Simulation summary

Formula  Space group  Case  Theory  Theoretical largest gap near E_F [eV]  Theoretical energy gap between occupied and unoccupied states [eV]
cubic GaIn2NaF6  Fm-3m, cubic  Al dopant on a Ga site, 1 of 4 replaced  HLE16  4.407  4.407